First-principles data

Crystal, Symmetry, Case, Functional, Ti-site substitutional solution enthalpy of In [eV], E_sol(In_Ti) at the solubility limit [eV], ΔV per In-for-Ti substitution [Å^3]
α-Ti, P63/mmc, dilute In solute, DFT (r2SCAN), -0.51, 0.28, 3.6